First-principles data

Formula & Symmetry & Case & Theory & Remark & Hole mass (harmonic mean over directions) [m_e] \\
\hline
ScB5N6 & P3m1, #156 & - & DFT-PBE & - & 0.798 \\
BeZn2S2Te & Imm2, #44 & - & DFT-PBE & - & 0.468 \\
BaSrHfSnO6 & P42/mmc, #131 & - & DFT-PBEsol & doubtful & 1.155 \\
ZrSi2O6 & C222, #21 & (001) biaxial strain, ε = -1.2% & DFT (LDA) & doubtful & 1.847 \\
In3Ga5TeSe7 & Cm, #8 & - & PBE+D3(BJ) & - & 0.159 \\
WMoSe3Te & P3m1, #156 & - & PBE+D3(BJ) & - & 1.073 \\
Sb2O2Te & R3m, #160 & - & DFT-PBE & doubtful & 0.197 \\
half-Heusler HfPtSn & - & cell parameters taken from TiPtSn & DFT-r2SCAN & - & 0.398 \\
ScGa2B3N6 & Cm & - & DFT-PBEsol & - & 1.654 \\
ordered Sn1.5Si1.5N4 & Pm, #6 & (010) biaxial strain, ε = -1.2% & revTPSS & doubtful & 2.359 \\
SrCaHf2O6 & Fm-3m, #225 & cell parameters taken from SrCaTi2O6 & DFT-PBEsol & - & 0.531 \\
NaYSi2O6 & P4/mmm, #123 & - & DFT-PBEsol & doubtful & 0.910 \\
MgO (magnesium oxide) & R-3m, #166 & (0001) biaxial strain, ε = +1% & DFT-PBE & doubtful & 1.398 \\
YLaAl2O6 & P-3m1 & - & revPBE & - & 1.834 \\
Sr2TiSnO6 & Fm-3m, #225 & +3% uniaxial deformation along [110], cell otherwise fixed & DFT-PBE & - & 1.157 \\
In2AlN3 & P-3m1, #164 & under 8 GPa & DFT (LDA) & doubtful & 0.661 \\